{"compound": "a-InGaZnO₄ cooled at a rate of 3 × 10¹² K/s", "system": "O vacancy (charge +1; the missing O was bonded to 3 In and 1 Zn; nearest metals In at 2.1 Å, Zn at 2.2 Å, In at 2.6 Å, In at 3.1 Å and In at 3.3 Å)", "method": "DFT (r2SCAN)", "remark": "not checked against measurements; a learned potential made the glass; it may ionize in a larger cell; this form is never the stable one in HSE06", "standard deviation of the full EPR spectrum due to In, Ga and H hyperfine splittings [mT]": 276.2, "rms width of the whole ESR spectrum from In, Ga and H hyperfine coupling with the dominant nucleus omitted [mT]": 76.3, "spin-density participation ratio normalised to a cell of about 170 atoms": 0.124}
{"compound": "amorphous Ga-Zn oxide (Ga:Zn = 5:1)", "system": "O vacancy (charge +1; the missing O was bonded to 3 Ga; nearest metals Ga at 1.7 Å, Ga at 1.9 Å, Ga at 2.1 Å, Ga at 2.8 Å and Zn at 3.1 Å)", "method": "DFT (r2SCAN)", "remark": "not checked against measurements; a learned potential made the glass; this form is never the stable one in HSE06", "standard deviation of the full EPR spectrum due to In, Ga and H hyperfine splittings [mT]": 74.5, "rms width of the whole ESR spectrum from In, Ga and H hyperfine coupling with the dominant nucleus omitted [mT]": 10.7, "spin-density participation ratio normalised to a cell of about 170 atoms": 0.042}
{"compound": "amorphous InGaZnO_x (In/Ga/Zn molar ratio 1/1/2)", "system": "O vacancy (charge +1; the missing O was bonded to 1 In, 1 Ga and 2 Zn; nearest metals In at 1.6 Å, Zn at 2.3 Å, Zn at 2.5 Å, Ga at 2.7 Å and Zn at 3.5 Å)", "method": "HSE06 on r2SCAN geometries", "remark": "not checked against measurements; a learned potential made the glass; this form is never the stable one in HSE06", "standard deviation of the full EPR spectrum due to In, Ga and H hyperfine splittings [mT]": 557.2, "rms width of the whole ESR spectrum from In, Ga and H hyperfine coupling with the dominant nucleus omitted [mT]": 2.3, "spin-density participation ratio normalised to a cell of about 160 atoms": 0.027}
{"compound": "amorphous Ga-Zn-O with Ga:Zn = 1:1", "system": "O vacancy (charge +1; the missing O was bonded to 1 Ga and 3 Zn; nearest metals Ga at 1.9 Å, Zn at 2.5 Å, Zn at 2.6 Å, Zn at 2.7 Å and Ga at 3.6 Å)", "method": "DFT (r2SCAN)", "remark": "not checked against measurements; a learned potential made the glass; this form is never the stable one in HSE06", "standard deviation of the full EPR spectrum due to In, Ga and H hyperfine splittings [mT]": 128.0, "rms width of the whole ESR spectrum from In, Ga and H hyperfine coupling with the dominant nucleus omitted [mT]": 3.2, "spin-density participation ratio normalised to a cell of about 160 atoms": 0.024}